Migration of the boron interstitial in Hf (hafnium metal) [P6_3/mmc] (at the highest-energy saddle point for 3D diffusion, B coordinated by 6 Hf) was studied in DFT (r2SCAN), where its lower vibrational energy ħω of B perpendicular to the migration path (host atoms fixed) equals 48 meV and its energy ħω of the higher of the two B modes transverse to the diffusion path (frozen lattice) equals 90 meV.